Computed values

The reaction N-H* + SiMe2Cl2 → N-SiMe2Cl* + HCl (first ligand exchange) on β-Si₃N₄(0001) slab with 6.0 NH₂ and 6.0 NH surface sites per nm² (simulation box cross-sectional area: 1.50 nm2) was studied in HSE06-D3(BJ)//r2SCAN+rVV10 with a ωB97M-V cluster correction (remark: not checked against measurements; other bonds change too), where its net energy change from isolated reactants to isolated products equals -0.10 eV, its reaction energy ΔEr before product desorption, referenced to the separated reactants equals -1.09 eV and its desorption energy of the gas-phase product equals 0.99 eV.
The Al vacancy paired with substitutional Sc on the Al site in wurtzite aluminum nitride (P6₃mc) (charge -1, spin 1, about Cs symmetry, nucleus: Al with 4 N at 1.87 to 1.89 Å, 1.87 Å from the atom with the most spin, mean of 2 alike) was studied in PBEsol on HSE06 geometries, where its ²⁷Al quadrupolar coupling constant equals 3.03 MHz and its spin density integrated over the atom's Voronoi cell equals 0.000 electrons.
One NH3 molecule in vitreous TiSi₂O₆ (at rest in the deepest energy well of a single cell, centered 2.16 Å from the closest atom of the undisturbed matrix, with a closest contact of 2.27 Å between N and Ti) was studied in r2SCAN+rVV10 (remark: a learned potential made the glass; bonds of the glass change), where its sum of the net Bader charges of the molecule's atoms equals 0.10 e, its largest bond distance within the molecule equals 1.026 Å, its largest atomic displacement u_max (glass atoms only) equals 0.66 Å and its glass deformation energy E_def equals 0.63 eV.
the gas-phase dissociative electron attachment e⁻ + ScCp2(SH) → ScCp(SH)⁻ + Cp was studied in PBE0-D3(BJ)//ωB97X-D3(BJ) (remark: not checked against measurements; a ground state's spin is unsure), where its thermochemical threshold at 0 K equals 3.69 eV.
Within r2SCAN+rVV10, a t-ZrO₂ (101) slab in vacuum (P42/nmc, 6 cation layers) ((hkl) on the 3.6 × 3.6 × 5.2 Å cell, no adsorbates, 1 Hf replacing Zr per 45 Å² in-plane cell, dopants in the outermost cation plane) (remark: not checked against measurements) is found to have a solution energy (taking up monoclinic HfO2 and giving off monoclinic ZrO2) of 0.185 eV per Hf and a change in the vacuum level difference across the slab relative to the undoped slab (surface closer to the dopants minus surface farther away) of 0.05 eV.
Within RPBE, diffusion of the interstitial N along the Σ3 (112)[1-10] symmetric tilt grain boundary in CsCl-type IrAl (remark: not checked against measurements) is found to have a segregation energy relative to the same defect in bulk IrAl (negative = favourable) of -1.60 eV.
dissociation of adsorbed CH₃O into CH₃* and O* on Al-terminated Ni₂Al₃(10-11) was studied in harmonic transition-state theory on RPBE//rev-vdW-DF2, where its log10 k_fwd (s⁻¹) at 200 °C equals -3.1, its log10 k_fwd (s⁻¹) at 300 °C equals -0.1, its log10 k_fwd (s⁻¹) at 400 °C equals 2.0 and its base-10 logarithm of the per-site reverse rate constant in s⁻¹ at 300 °C and unit coverages equals -13.9.
the gas-phase ligand-exchange reaction WHCl₄ + SiH₄ → WH₂Cl₃ + SiH₃Cl was studied in ωB97X-D3(BJ) (remark: a structure keeps a stray imaginary mode), where its ΔS of reaction at 1 bar and 298 K equals 27.2 J/(mol K) and its zero-point energy correction to the reaction enthalpy equals 0.5 kJ/mol.
The reaction AsH2C(CH3)3(g) + Cl* → AsHC(CH3)3* + HCl(g) (exchange with a surface group; the molecule's H atom bonds to the surface group's Cl atom, and the rest of the molecule stays on the surface) at a surface Ga atom on otherwise clean GaAs(110) (a neighbouring As bears H, 1.35 nm² cell) was studied in r2SCAN+rVV10 (remark: not checked against measurements; no saddle was found), where its transition-state energy relative to the adsorbed state equals 1.86 eV.
Substitutional O on the P site paired with substitutional N on the P site in zinc-blende gallium phosphide (charge 0, Cs symmetry, local vibrational mode: the 3rd highest of 5) was studied in r²SCAN, where its harmonic vibrational frequency equals 457 cm⁻¹, its harmonic frequency calculated in the 64-atom host supercell with one k-point equals 460 cm⁻¹ and its ν̃_harm (¹⁴N → ¹⁵N at the defect's N) equals 444 cm⁻¹.
A Cu interstitial defect paired with substitutional Mg on the Al site in α-alumina (charge +1, spin 1/2, about C1 symmetry, nucleus: Al with 6 O at 1.82 to 1.98 Å and 1 Cu at 2.26 Å, 2.26 Å from the atom with the most spin) was studied in PBEsol on HSE06 geometries, where its ²⁷Al quadrupolar coupling constant equals -2.28 MHz and its spin density integrated over the atom's Voronoi cell equals -0.003 electrons.
Within r²SCAN, a H interstitial defect paired with substitutional Ti on the Hf site in ferroelectric orthorhombic hafnium oxide (charge +2, C1 symmetry, local vibrational mode: the 2nd highest of 3, a bend or wag of H across its bond to O) is found to have a kinetic energy distribution (KED) fraction for the H atom in the defect of 0.92 and a mode kinetic energy fraction on O at 0.97 Å from the defect's H of 0.05.
An O atom (bonded to 2 In and 2 Zn; 3.45 Å from the defect) at an O vacancy holding one H (charge +1; as H on metal; the missing O was bonded to 4 Zn; nearest metals Zn at 1.9 Å, Zn at 1.9 Å, Zn at 2.1 Å, Zn at 2.6 Å and Zn at 3.2 Å) in amorphous In-Zn-O with In:Zn = 1:5 was studied in HSE06 on r2SCAN geometries (remark: such values missed their lab check; a learned potential made the glass), where its ¹⁷O quadrupolar coupling constant C_Q equals 2.39 MHz.
Within r2SCAN+rVV10, the band of the O-H stretch of OH bonded to Ga and In (2 modes per cell) at the reacting site before the step O-H* + AlMe3 → O-AlMe2* + CH4 on OH-terminated amorphous InGaZnO₄ (6.9 OH nm⁻²) (computational cell 1.2 nm² in area) (remark: one small patch, and a learned potential made the glass) is found to have an average bond length for the stretching mode of 0.963 Å and a k∥ (Cartesian, interatomic, along the bond) of 49.3 eV/Å².
Within LAK on r2SCAN geometries, an O atom (neighbours Zn at 1.94 Å (which has 4 O), Zn at 2.03 Å (5 O), In at 2.11 Å (5 O), Zn at 2.11 Å (3 O); 2.76 Å from the defect) at interstitial H (charge -1; as H on metal; nearest metals Zn at 1.6 Å, Zn at 1.9 Å, In at 2.2 Å, Zn at 3.0 Å and In at 3.4 Å) in amorphous In-Zn-O with In:Zn = 1:2 (remark: such values missed their lab check; a learned potential made the glass; usually not the lowest form at this charge; the sign means little, as η is near 1) is found to have a ¹⁷O quadrupolar coupling constant C_Q of -2.67 MHz and a η (EFG) of 0.91.
The band of the bend of OH bonded to Si (mixed with the motion of the slab's own bonds; the 3rd highest in wavenumber of 3 such; one mode per cell) at the reacting site before the step O-H* + O-Hf(OH)3* → (O)2Hf(OH)2* + H2O (earlier: HfCl4 binds at O-H and loses Cl as HCl, then H2O replaces the grafted group's Cl with OH, releasing HCl (three times)) on OH-terminated amorphous SiO₂ (4.1 OH nm⁻²) (computational cell 1.5 nm² in area) was studied in rev-vdW-DF2 (remark: such values missed their lab check in r2SCAN+rVV10; one small patch, and a learned potential made the glass), where its harmonic frequency equals 837 cm⁻¹.
Within B3LYP-D4/C-PCM, the second transition state in the aqueous cleavage of the Si-O bond of Si(OH)3-OSi(CH3)3 (a cluster model of a silylated oxide or low-k film) by water (helped by H3PO4) (3 further explicit waters, etchant at 1 mol/L, associative path; at this point: 2 H transfers) is found to have a length of the Si–O bond to the leaving group of 1.825 Å and an imaginary frequency magnitude of 670 cm⁻¹.
A neutral Se atom on Ge's site in H-covered Ge(001)-2×1 (slab model with a 1.28 nm² lateral cell) was studied in r2SCAN+rVV10, where its average Se–host bond length in the top atomic layer with the site's H removed equals 2.53 Å.
Within ωB97M-V/SMD//B3LYP-D4 with 12 explicit outer waters, aqueous [Zr(C4H4O6)(OH)(H2O)4]⁺ (pentagonal bipyramidal, singlet, ligand bound by 1 alcohol O and 1 carboxyl O, protonated at alcohol O and carboxyl O; ligand, in any protonation state: L-tartrate) is found to have a net intrinsic atomic orbital charge of the outer-sphere water molecules of 0.39 e.
Ge-Si bond breaking by H2O, with assistance from NH₃, in the water-solvated GeH(SiH₃)(OH)-SiH₃ cluster model of SiGe (3 additional explicit water molecules, 1 M etchant, associative mechanism) was studied in PBE0-D3(BJ)/SMD//B3LYP-D4 (remark: this method missed its lab check; ωB97M-V's barriers for Ge and SiGe are far above those from measured etch rates), where its Gibbs free energy of activation ΔG‡ at 25 °C for the greatest climb from the reactants or any previously reached minimum equals 119.3 kJ/mol and its log10 of the pseudo-first-order Eyring rate constant per bond in s⁻¹ at 25 °C and 1 mol/L etchant equals -8.1.
Within r2SCAN+rVV10, interstitial As in Ge4SeS3 (P-1) (an ordered alloy) is found to have a Bader charge on As for defect charge state q = +3 of 0.25 e and a Bader charge on As for defect charge state q = -1 of -0.11 e.
Pd on Ga's site in β-Ga2O3 (C2/m) (octahedral Ga site, charge +1, no free-carrier scattering, 1e20 defects/cm³) was studied in PBEsol (partly with r2SCAN force constants) + T-matrix and Boltzmann transport (remark: the same calculation in r2SCAN missed its lab check on dopants that give free carriers; the defect's scattering is probably a little low; the longest shear waves are probably too slow), where its mean inverse phonon lifetime at 1 THz from defect-induced force-constant changes alone equals 0.17 ns⁻¹.
the reaction SiH2I2* → SiHI2* + H* on Ru/Si-terminated CsCl-type RuSi(110) precovered with 3.1 PF3 per nm² (0.97 nm² cell) was studied in harmonic transition-state theory on optB88-vdW//rev-vdW-DF2 (remark: the same calculation in rev-vdW-DF2 missed its lab check on clean surfaces' barriers; it may split as it lands), where its log10 k_fwd (s⁻¹) at 200 °C equals 12.6, its log10 k_fwd (s⁻¹) at 300 °C equals 12.7 and its log10 k_fwd (s⁻¹) at 400 °C equals 12.7.
Within PBEsol ΔSCF on r2SCAN geometries, substitutional Si on the Zr site paired with substitutional Mg on the Zr site in monoclinic zirconia (P2₁/c) (charge -2, atom: O with 1 Si at 1.64 Å, 1 Mg at 2.01 Å and 1 Zr at 2.07 Å, 1.6 Å from the defect) (remark: such values missed their lab check) is found to have an O 1s XPS chemical shift vs. the equivalent site in the defect-free crystal of 0.31 eV and an O 1s BE shift referenced to the mean over O sites in the pristine host of 0.08 eV.
Within r2SCAN+rVV10, the etch step *Ti + *OH + HF(g) → *Ti-F + H2O(g) (HF turning OH into H2O, with its F going to Ti) on hydroxylated tetragonal SrTiO₃(001) with SrO termination (OH bridging two Sr: 3.3 nm⁻², lattice OH: 3.3 nm⁻²) (periodic surface cell, 1.21 nm² in area) (remark: the surface is metastable, as it has a lower form) is found to have a ΔZPE of reaction (separated reactants → separated products) of 0.01 eV.
The etch step *GaF + *NH + HF(g) + HF(g) → *GaF-F + *NH-H + HF(g) (HF splitting its H-F bond over GaF and NH, with a second HF as the proton's relay) on GaN(10-10) surface passivated with one fluorine atom on every top-layer gallium and one hydrogen atom on every top-layer nitrogen (simulation box with 0.99 nm² in-plane area) was studied in r2SCAN+rVV10, where its ZPE correction to the coadsorption energy of both molecules before reaction equals 0.16 eV and its ΔZPE of reaction (isolated reactants to isolated products) equals 0.11 eV.
the reaction Ir(EtCp)(chd)* → Ir(chd)* + (EtCp)* on Ir(111) precovered with 5.0 O per nm² (1.61 nm² cell, chd: 1,3-cyclohexadiene) was studied in rev-vdW-DF2 (remark: this method missed its lab check on clean surfaces' barriers; DFT didn't follow the whole path; the clean surface's value is doubtful), where its transition-state energy relative to that on the clean surface, both referenced to the gas phase equals 0.48 eV.
A Zn atom (neighbours O at 1.91, 1.95, 2.10, 2.11 and 2.45 Å; nearest metal Ga at 2.93 Å; 3.05 Å from the defect) at interstitial H (charge +1; as a hydroxyl; nearest metals Ga at 2.5 Å, In at 2.7 Å, In at 2.9 Å, Zn at 3.1 Å and Ga at 3.1 Å) in amorphous In-Ga-Zn oxide (In:Ga:Zn = 2:3:1) was studied in r²SCAN (remark: not checked against measurements; a learned potential made the glass; without the cell's charged background, about 0.2 eV higher per unit of positive charge; with the core hole its sign may differ), where its initial-state Zn 1s binding energy relative to the average for zinc in the defect-free film equals -0.19 eV and its initial-state Zn 1s core-level binding energy shift relative to the same atom in the defect-free structure equals 0.26 eV.
a threefold-coordinated C atom with one dangling bond and three Si neighbours, near the interface between SiO₂ and the polar (0001) and (000-1) faces of 4H-SiC (model no. 4) (0.9 Å inside 4H-SiC from interface 2, SiO₂/4H-SiC on the (000-1) C face) was studied in HISS (remark: one site in one model; the same calculation in HSE06 failed its lab check), where its ε(0/-1) − E_VBM, 4H-SiC equals 2.11 eV.
Within r2SCAN on r2SCAN+rVV10 geometries, a C atom (in CH3; bonded to 3 H, and to 3 Rh of the surface; one of 2 alike) of the adsorbed product of the step AlMe2* → AlMe* + Me* (earlier: AlMe3 monomer dissociates at its bond to Me) on clean Rh(111) (adsorption density 1.01 nm⁻²) (remark: the product may have lower forms) is found to have a C Bader charge (ground state) of -0.37 e, a net Bader charge of the core-ionized carbon atom, core-hole charge included of -1.16 e and a number of electrons gained by the adsorbate on core-hole formation from Bader analysis, which overestimates the charge transfer of 0.74.
Within r²SCAN, an In atom (bonded to 6 O; 2.62 Å from the defect) at interstitial H (charge -1; as a hydroxyl; nearest metals Ga at 2.3 Å, In at 2.4 Å, Ga at 2.6 Å, In at 2.6 Å and In at 3.4 Å) in amorphous In-Ga-O with In:Ga = 3:1 (remark: such values missed their lab check, which had only other elements; a learned potential made the glass; it may ionize in a larger cell; metals trap two of the electrons, and in HSE06 such forms are almost never as stable as charge +1) is found to have an indium-115 quadrupolar coupling C_Q of 186 MHz and a η (EFG) of 0.51.
Zn on C's site in 4H-SiC (P63mc) (4H polytype, hexagonal (h) C site, charge +1, 3 unpaired electrons) was studied in HSE06 (partly with r2SCAN force constants) + T-matrix (remark: not checked against measurements; the defect's scattering is probably a little low; a charged defect's resonance can depend on the cell's size; leaves out scattering by the defect's spin or reorientation; from a small supercell, whose images affect the defect strongly), where its frequency of the lowest phonon-scattering resonance, sharp or broad, determined from scattering phase shifts equals 4.0 THz.